DFT results

r2SCAN run on Tl3PO4 [P63] finished: elongation ratio of the Wulff shape = 1.85, equilibrium morphology flatness = 1, average surface energy of the equilibrium crystal shape = 0.20 J m-2, energy of formation of a 5 nm nanocrystal = -1.646 eV atom⁻¹, equilibrium morphology sphericity = 0.88